Computed values

PbKCs2F6 (space group Fm-3m, no. 225) by r²SCAN → density 4.81 g cm⁻³, energy above the lowest-energy combination of other phases 26 meV atom⁻¹, cohesive energy per atom 3.75 eV/atom